Calculations on rhombohedral Ga2In3As5 (R3m) with DFT-HSE06 yield a computed smallest direct gap of 0.409 eV.

With PBE+D3(BJ), we obtain for an ultrathin sheet of ZnSnBr6 (remark: doubtful) a hole mass (harmonic mean over directions) of 0.895 m_e.

With DFT (LDA), we obtain for rhombohedral GST124 (R3m) a computed band gap of 0.18 eV.

Calculations on cubic Cu4Mg4AsP3 (P-43m) with MACE-MPA-0 (machine-learned potential) yield a lowest optical phonon at the zone centre (negative if imaginary) of 84.98 cm⁻¹.